{"compound": "silicon-doped GaSb (F-43m) with a dopant concentration of 5.5×10²⁰ atoms/cm³ (3.12% of the gallium replaced)", "system": "periodic array of neutral dopants, at the undoped r2SCAN+rVV10 lattice, no spin-orbit coupling", "method": "LAK on r2SCAN geometries", "remark": "not checked against measurements", "shift of the valence band maximum on doping, referenced to the host atomic cores [eV]": -0.052, "retained spectral weight at the valence band maximum (VBM) [%]": 99, "fraction of the valence band edge state on silicon [%]": 0.4, "EC(doped) − EC(undoped) with the host cores aligned [eV]": -0.087, "unfolded spectral weight of the conduction band minimum [%]": 98, "Si character at the bottom of the conduction band [%]": 4.4}
{"compound": "cubic SrTiO₃ (Pm-3m) doped with Ce on 12.5% of the Ti sites (2.1×10²¹ cm⁻³)", "system": "periodic array of neutral dopants, at the undoped r2SCAN lattice, no spin-orbit coupling", "method": "DFT (r2SCAN)", "remark": "not checked against measurements; forms that distort the whole host were lower", "shift of the valence band maximum on doping, referenced to the host atomic cores [eV]": -0.096, "retained spectral weight at the valence band maximum (VBM) [%]": 98, "fraction of the valence band edge state on cerium [%]": 0.0, "EC(doped) − EC(undoped) with the host cores aligned [eV]": 0.068, "unfolded spectral weight of the conduction band minimum [%]": 64, "Ce character at the bottom of the conduction band [%]": 0.2}
{"compound": "heavily Si-doped InAlP₂ (P-4m2) with 6.25% substitution on the Al sublattice (6.8×10²⁰ cm⁻³)", "system": "ordered alloy, periodic array of neutral dopants, at the undoped r2SCAN lattice, no spin-orbit coupling", "method": "TASK on r2SCAN geometries", "remark": "not checked against measurements", "shift of the valence band maximum on doping, referenced to the host atomic cores [eV]": -0.029, "retained spectral weight at the valence band maximum (VBM) [%]": 99, "fraction of the valence band edge state on silicon [%]": 0.3, "EC(doped) − EC(undoped) with the host cores aligned [eV]": -0.080, "unfolded spectral weight of the conduction band minimum [%]": 97, "Si character at the bottom of the conduction band [%]": 3.7}
{"compound": "cubic SrTiO3 (Pm-3m) with Hf on 12.5% of the Ti sites (2.1×10²¹ cm⁻³)", "system": "periodic array of neutral dopants, at the undoped r2SCAN lattice, no spin-orbit coupling", "method": "DFT (r2SCAN)", "remark": "not checked against measurements; forms that distort the whole host were lower", "shift of the valence band maximum on doping, referenced to the host atomic cores [eV]": -0.049, "retained spectral weight at the valence band maximum (VBM) [%]": 100, "fraction of the valence band edge state on hafnium [%]": 0.0, "EC(doped) − EC(undoped) with the host cores aligned [eV]": 0.053, "unfolded spectral weight of the conduction band minimum [%]": 72, "Hf character at the bottom of the conduction band [%]": 0.5}
{"compound": "InGaZnO4 (R3m) with W on 6.25% of the Ga sites (7.7×10²⁰ cm⁻³)", "system": "crystal with Ga and Zn in separate layers, periodic array of neutral dopants, at the undoped r2SCAN lattice, site symmetry 3m, no spin-orbit coupling", "method": "TASK on r2SCAN geometries", "remark": "not checked against measurements; another form is close in energy, and other methods may prefer it", "shift of the valence band maximum on doping, referenced to the host atomic cores [eV]": -0.030, "retained spectral weight at the valence band maximum (VBM) [%]": 95, "fraction of the valence band edge state on tungsten [%]": 0.2, "energy of the minority-spin valence band edge relative to the majority-spin edge [eV]": 0.009, "EC(doped) − EC(undoped) with the host cores aligned [eV]": -0.020, "unfolded spectral weight of the conduction band minimum [%]": 99}
{"compound": "AlN (hexagonal, P63mc) with 2.78% Ge occupancy on the Al site (1.3×10²¹ cm⁻³)", "system": "periodic array of neutral dopants, at the undoped r2SCAN lattice, no spin-orbit coupling", "method": "DFT (r2SCAN)", "remark": "not checked against measurements", "shift of the valence band maximum on doping, referenced to the host atomic cores [eV]": -0.004, "retained spectral weight at the valence band maximum (VBM) [%]": 96, "fraction of the valence band edge state on germanium [%]": 0.7, "energy of the minority-spin valence band edge relative to the majority-spin edge [eV]": 0.038}
{"compound": "heavily C-doped GaAlAs₂ (P-4m2) with 3.12% substitution on the Al sublattice (3.4×10²⁰ cm⁻³)", "system": "ordered alloy, periodic array of neutral dopants, at the undoped r2SCAN lattice, no spin-orbit coupling", "method": "LAK on r2SCAN geometries", "remark": "not checked against measurements", "shift of the valence band maximum on doping, referenced to the host atomic cores [eV]": 0.005, "retained spectral weight at the valence band maximum (VBM) [%]": 99, "fraction of the valence band edge state on carbon [%]": 0.3, "energy of the minority-spin valence band edge relative to the majority-spin edge [eV]": 0.008, "EC(doped) − EC(undoped) with the host cores aligned [eV]": -0.045, "unfolded spectral weight of the conduction band minimum [%]": 90}
{"compound": "anatase TiO2 (I41/amd) with W on 3.12% of the Ti sites (9.1×10²⁰ cm⁻³)", "system": "periodic array of neutral dopants, at the undoped r2SCAN lattice, no spin-orbit coupling", "method": "DFT (r2SCAN)", "remark": "not checked against measurements", "shift of the valence band maximum on doping, referenced to the host atomic cores [eV]": -0.087, "retained spectral weight at the valence band maximum (VBM) [%]": 98, "fraction of the valence band edge state on tungsten [%]": 0.1, "EC(doped) − EC(undoped) with the host cores aligned [eV]": -0.016, "unfolded spectral weight of the conduction band minimum [%]": 95, "W character at the bottom of the conduction band [%]": 6.2}
{"compound": "carbon-doped AlAs (F-43m) with a dopant concentration of 6.8×10²⁰ atoms/cm³ (3.12% of the arsenic replaced)", "system": "periodic array of neutral dopants, at the undoped r2SCAN lattice, no spin-orbit coupling", "method": "HSE06 on r2SCAN geometries", "remark": "not checked against measurements", "shift of the valence band maximum on doping, referenced to the host atomic cores [eV]": 0.086, "retained spectral weight at the valence band maximum (VBM) [%]": 98, "fraction of the valence band edge state on carbon [%]": 1.5, "EC(doped) − EC(undoped) with the host cores aligned [eV]": 0.033, "unfolded spectral weight of the conduction band minimum [%]": 97, "C character at the bottom of the conduction band [%]": 1.3}
{"compound": "GaAs (F-43m) with a substitutional phosphorus concentration of 1.4×10²¹ cm⁻³ (6.25% of the arsenic sublattice)", "system": "periodic array of neutral dopants, at the undoped r2SCAN lattice, no spin-orbit coupling", "method": "HSE06 on r2SCAN geometries", "remark": "not checked against measurements", "shift of the valence band maximum on doping, referenced to the host atomic cores [eV]": -0.028, "retained spectral weight at the valence band maximum (VBM) [%]": 99, "fraction of the valence band edge state on phosphorus [%]": 3.8, "EC(doped) − EC(undoped) with the host cores aligned [eV]": -0.007, "unfolded spectral weight of the conduction band minimum [%]": 100, "P character at the bottom of the conduction band [%]": 3.5}
{"compound": "hexagonal 2H-MoSe₂ (P63/mmc) with Se sites 2.08% occupied by Sb (6.7×10²⁰ dopants/cm³)", "system": "bulk layered crystal, periodic array of neutral dopants, at the undoped r2SCAN+rVV10 lattice, no spin-orbit coupling", "method": "HSE06 on r2SCAN+rVV10 geometries", "remark": "not checked against measurements", "shift of the valence band maximum on doping, referenced to the host atomic cores [eV]": 0.108, "retained spectral weight at the valence band maximum (VBM) [%]": 96, "fraction of the valence band edge state on antimony [%]": 3.6, "EC(doped) − EC(undoped) with the host cores aligned [eV]": 0.019, "unfolded spectral weight of the conduction band minimum [%]": 99, "Sb character at the bottom of the conduction band [%]": 0.5}
{"compound": "GaAlAs2 (P-4m2) with S on 6.25% of the As sites (1.4×10²¹ cm⁻³)", "system": "ordered alloy, periodic array of neutral dopants, at the undoped r2SCAN lattice, no spin-orbit coupling", "method": "DFT (r2SCAN)", "remark": "not checked against measurements", "shift of the valence band maximum on doping, referenced to the host atomic cores [eV]": -0.130, "retained spectral weight at the valence band maximum (VBM) [%]": 94, "fraction of the valence band edge state on sulfur [%]": 2.1, "EC(doped) − EC(undoped) with the host cores aligned [eV]": -0.140, "unfolded spectral weight of the conduction band minimum [%]": 96, "S character at the bottom of the conduction band [%]": 3.2}